First-principles data

Compound  Space group  System  Theory  Remark  Result  measured
cobalt platinum silicide Co3PtSi4  #146  at 4 GPa  DFT-PBE  -  atomic volume 11.6 Å^3/atom  -
strontium magnesium niobate (Sr3MgNb2O9)  #164  -  MACE-MPA-0+D3(BJ) (machine-learned potential)  -  atomic volume 13.1 Å^3/atom  -
Zn5C2Te  #189  -1% biaxial strain in the (0001) plane  BLYP+D3  -  energy difference ΔE with respect to the unstrained lattice 2.143 meV atom⁻¹; direction-averaged in-plane stress σ_ip (positive for tension) -1.945 GPa  -
NbIr2  P6422  at 4.5 GPa  DFT-PBE  -  mean density of states in a window of roughly ±0.2 eV centred on E_F 1.021 states/eV per atom  -
1T-palladium ditelluride  -  -1% biaxial strain in the (0001) plane  DFT-PBEsol  -  lattice parameter along the a axis 3.998 Å; unit cell dimension c 5.134 Å; crystallographic density D_x 8.447 g cm⁻³; average distance from each atom to its closest neighbor 2.689 Å; shortest bond length from Pd to its first coordination sphere 2.689 Å; longest Pd bond length in the first coordination shell 2.689 Å  unstrained PdTe2 (Cd(OH)2 (C6) type, P-3m1): density 8.33 g/cm³ (single crystal, pycnometry); unstrained PdTe2 (merenskyite, P-3m1): a = 4.037, c = 5.132 Å
ordered HgS0.5Se0.5  #156  +3% biaxial strain in the (0001) plane, other dimensions held  DFT-PBEsol  -  energy difference ΔE with respect to the unstrained lattice 17.35 meV atom⁻¹; direction-averaged in-plane stress σ_ip (positive for tension) 3.236 GPa  -
AuIn3 intermetallic  #71  -  r²SCAN+rVV10  doubtful: it includes the strain energy of another functional's geometry  ΔH_f -0.08 eV per atom  -
NiAl2 intermetallic  #139  -0.5% biaxial strain in the (001) plane  DFT-PBEsol  -  minimum optical phonon frequency ω_min at the Γ point (imaginary modes negative) 202.2 cm^-1  -